PBEsol gives a neutral C vacancy defect (v$_\text{C}$) (site 6 of 8) in ZrSiC$_2$ (space group P3m1, No. 156) (48-atom supercell, referenced to the pure elements) a defect formation enthalpy ΔH$_f$ of 1.35 eV.
MACE-MPA-0 (machine-learned potential) gives PtK₂RbO₄(100) (space group I4̄m2) (9.5 Å film) a surface energy γ of 0.54 J/m².